Calculated properties

According to transition-state theory on rev-vdW-DF2//r²SCAN+rVV10, the reaction O-H* + Zr(NMe2)4 → O-Zr(NMe2)3* + HNMe2 (Zr(NMe2)4 = tetrakis(dimethylamido)zirconium) on methylated amorphous SiO2 (a model of SiOCH), with 2.8 Si-CH3 and 1.4 OH per nm² (1.45 nm² cell, gas at 10 Pa) (remark: this method missed its lab check on sticking probabilities; an upper limit; no saddle was found; one patch of a glass that a learned potential made; the slab may have a lower form) has a log10 γ (γ = reaction probability per collision) at 250 °C of 0.0.

At the transition-state theory with Eckart tunneling on ωB97M-V//ωB97X-D3(BJ) level, the gas-phase addition OsO4 + H2 → OsO2(OH)2 (remark: not checked against measurements; may be far slower at low pressure) shows a common logarithm of the limiting high-pressure reaction probability per collision at 100 °C of -17.0, a common logarithm of the limiting high-pressure reaction probability per collision at 200 °C of -14.2, a common logarithm of the limiting high-pressure reaction probability per collision at 300 °C of -12.3 and a common logarithm of the limiting high-pressure reaction probability per collision at 400 °C of -10.9.

At the transition-state theory on r²SCAN+rVV10 level, the reaction MoO2Cl2 → MoO2Cl* + Cl* at a full inhibitor layer of butyl(dimethylamino)dimethylsilane (bound by SiMe2(nBu)(NMe2) → SiC8H20N* + ½ H2; 2.0 per nm²), less one molecule per cell, on Mo (110), bare (1.54 nm² cell, gas at 10 Pa) (remark: not checked against measurements; an upper limit; with estimated vibrations) shows a log10 γ (γ = reaction probability per collision) at 400 °C of 0.0.

According to transition-state theory on HSE06-D3(BJ)//r²SCAN+rVV10, the reaction O-H* + MoF6 → O-MoF5* + HF on Cu2O(100) with 5.6 bridging OH per nm² (a model of copper's native oxide) (1.43 nm² cell, gas at 10 Pa) (remark: r2SCAN+rVV10 missed its lab check on sticking probabilities; a spin crossing wasn't calculated) has a log10 γ (γ = reaction probability per collision) at 250 °C of 0.0.

At the transition-state theory on rev-vdW-DF2//r²SCAN+rVV10 level, the reaction [C5H9O2]* + HfCl4 → Cl* + [C5H9O2]HfCl3* at a full inhibitor layer of pivalic acid (bound by tBuCOOH → C5H9O2* + ½ H2; 3.8 per nm²), less one molecule per cell, on Ru (0001), bare (1.57 nm² cell, gas at 10 Pa) (remark: not checked against measurements; an upper limit; with estimated vibrations) shows a log10 γ (γ = reaction probability per collision) at 250 °C of 0.0.

According to transition-state theory on HSE06-D3(BJ)//r²SCAN+rVV10, the reaction [C6H6N]* + MoOF4 → F* + [C6H6N]MoOF3 at a full inhibitor layer of aniline (bound by aniline + OH* → C6H6N* + H2O; 4.5 per nm²), less one molecule per cell, on amorphous Al2O3 film surface with an areal OH density of 7.2/nm² (1.11 nm² cell, gas at 10 Pa) (remark: not checked against measurements; from a constrained structure, not a true saddle; one patch of a glass that a learned potential made; the slab has a lower form; with estimated vibrations) has a log10 γ (γ = reaction probability per collision) at 400 °C of -5.3.

At the transition-state theory with Eckart tunneling on ωB97M-V//ωB97X-D3(BJ) level, the gas-phase reaction MoO2Br2 + B(OH)(OSiH3)2 → MoO(OB(OSiH3)2)(OH)Br2 (second reactant: a molecular model of boron's hydroxyl; surface modeled: silica) (remark: not checked against measurements; part of the path wasn't followed, so the barrier may be higher) shows a common logarithm of the limiting high-pressure reaction probability per collision at 100 °C of -18.2, a common logarithm of the limiting high-pressure reaction probability per collision at 200 °C of -15.8, a common logarithm of the limiting high-pressure reaction probability per collision at 300 °C of -14.3 and a common logarithm of the limiting high-pressure reaction probability per collision at 400 °C of -13.2.

At the transition-state theory with Eckart tunneling on ωB97M-V//ωB97X-D3(BJ) level, the exchange reaction AlF3(g) + Zn(C2H5)2(g) → Al(C2H5)F2(g) + Zn(C2H5)F(g) (remark: not checked against measurements; in ωB97M-V at 300 °C it's limited by the products' separation, so only an upper bound; part of the path wasn't followed, so the barrier may be higher; overstated, as the saddle lies below the reactants; the pair may be trapped as a complex) shows a common logarithm of the limiting high-pressure reaction probability per collision at 100 °C of -6.1, a common logarithm of the limiting high-pressure reaction probability per collision at 200 °C of -4.6, a common logarithm of the limiting high-pressure reaction probability per collision at 300 °C of -3.7 and a common logarithm of the limiting high-pressure reaction probability per collision at 400 °C of -3.1.

According to transition-state theory with Eckart tunneling on ωB97M-V//ωB97X-D3(BJ), the gas-phase reaction HfCl4 + cyclo[NHSiH2NHSiH2] → Hf(NHSiH2NHSiH2Cl)Cl3 (second reactant: a molecular model of a silazane ring of two Si; surface modeled: silicon nitride) (remark: not checked against measurements; a structure keeps a stray imaginary mode; overstated, as the saddle lies below the reactants) has a common logarithm of the limiting high-pressure reaction probability per collision at 100 °C of -2.7, a common logarithm of the limiting high-pressure reaction probability per collision at 200 °C of -3.3, a common logarithm of the limiting high-pressure reaction probability per collision at 300 °C of -3.7 and a common logarithm of the limiting high-pressure reaction probability per collision at 400 °C of -3.9.

According to transition-state theory with Eckart tunneling on ωB97M-V//ωB97X-D3(BJ), the gas-phase silylation MoOCl3 + Si2H6 → MoO(SiH3)Cl2 + SiH3Cl (remark: not checked against measurements) has a common logarithm of the limiting high-pressure reaction probability per collision at 100 °C of -18.1, a common logarithm of the limiting high-pressure reaction probability per collision at 200 °C of -15.6, a common logarithm of the limiting high-pressure reaction probability per collision at 300 °C of -13.9 and a common logarithm of the limiting high-pressure reaction probability per collision at 400 °C of -12.7.

According to transition-state theory on HSE06-D3(BJ)//r²SCAN+rVV10, the reaction O-[C6H11]* + HfCl4 → O-HfCl3* + [C6H11]Cl at a full inhibitor layer of 3-hexyne (bound by hexyne + H* → C6H11*; 2.7 per nm²) on amorphous MoO3 with an OH density of 4.1 nm⁻², as a model of native Mo oxide (1.46 nm² cell, gas at 10 Pa) (remark: not checked against measurements; from a constrained structure, not a true saddle; its electronic state is in doubt; one patch of a glass that a learned potential made; other bonds change too; with estimated vibrations) has a log10 γ (γ = reaction probability per collision) at 250 °C of 0.0.

At the transition-state theory with Eckart tunneling on ωB97M-V//ωB97X-D3(BJ) level, the gas-phase abstraction Ir(EtCp)(cod) + CH3 → Ir(cyclo[C(CHCH3)CHCHCHCH])(cod) + CH4 (cod: 1,5-cyclooctadiene) (remark: not checked against measurements) shows a common logarithm of the limiting high-pressure reaction probability per collision at 100 °C of -9.0, a common logarithm of the limiting high-pressure reaction probability per collision at 200 °C of -8.1, a common logarithm of the limiting high-pressure reaction probability per collision at 300 °C of -7.5 and a common logarithm of the limiting high-pressure reaction probability per collision at 400 °C of -7.0.